Calculations on VRh4Zn2In (P4/mmm) with r²SCAN yield an average Bader volume per V atom of 9.3 Å^3, an average Bader volume per Rh atom of 16.9 Å^3, an average Bader volume per Zn atom of 10.9 Å^3 and an average Bader volume per In atom of 14.0 Å^3.
With r²SCAN, we obtain for Mg2Pt5B (I4mm) an average Bader volume per Mg atom of 5.6 Å^3, an average Bader volume per Pt atom of 21.7 Å^3 and an average Bader volume per B atom of 6.4 Å^3.
With r²SCAN, we obtain for Zn₂CaBaSi₂ (#164) an average Bader volume per Ba atom of 28.2 Å^3, an average Bader volume per Ca atom of 14.2 Å^3, an average Bader volume per Zn atom of 20.3 Å^3 and an average Bader volume per Si atom of 29.8 Å^3.
Calculations on Sc3ZrFe (Pnma) with r²SCAN yield an average Bader volume per Sc atom of 15.1 Å^3, an average Bader volume per Zr atom of 27.8 Å^3 and an average Bader volume per Fe atom of 31.7 Å^3.
Calculations on BiIn₂ (#63) with r2SCAN+rVV10 yield an average Bader volume per In atom of 26.2 Å^3 and an average Bader volume per Bi atom of 33.0 Å^3.
Calculations on IrNiZr (#194) with r²SCAN yield an average Bader volume per Zr atom of 11.9 Å^3, an average Bader volume per Ni atom of 13.0 Å^3 and an average Bader volume per Ir atom of 20.1 Å^3.
Calculations on CaBiAs₂O₈ (#82) with r²SCAN yield an average Bader volume per Ca atom of 11.1 Å^3, an average Bader volume per Bi atom of 14.9 Å^3, an average Bader volume per As atom of 7.0 Å^3 and an average Bader volume per O atom of 13.0 Å^3.
Calculations on MnHg₂TlCl₈ (#2) with r2SCAN+U+rVV10 yield an average Bader volume per Tl atom of 31.4 Å^3, an average Bader volume per Hg atom of 21.8 Å^3, an average Bader volume per Mn atom of 9.6 Å^3 and an average Bader volume per Cl atom of 27.6 Å^3.
With r2SCAN+rVV10, we obtain for PaCa₂Rb₃Se₆ (#12) an average Bader volume per Rb atom of 28.5 Å^3, an average Bader volume per Ca atom of 14.2 Å^3, an average Bader volume per Pa atom of 20.1 Å^3 and an average Bader volume per Se atom of 39.5 Å^3.
With r2SCAN+rVV10, we obtain for PdAu2Bi4 (R-3m) an average Bader volume per Pd atom of 19.8 Å^3, an average Bader volume per Au atom of 24.3 Å^3 and an average Bader volume per Bi atom of 27.8 Å^3.
With r²SCAN, we obtain for Ag₃Ni₅ (#65) an average Bader volume per Ni atom of 11.8 Å^3 and an average Bader volume per Ag atom of 15.0 Å^3.
With r2SCAN+rVV10, we obtain for C₉H₁₀AgNO₂ (#4) an average Bader volume per Ag atom of 24.0 Å^3, an average Bader volume per C atom of 9.5 Å^3, an average Bader volume per O atom of 16.1 Å^3, an average Bader volume per N atom of 12.2 Å^3 and an average Bader volume per H atom of 5.6 Å^3.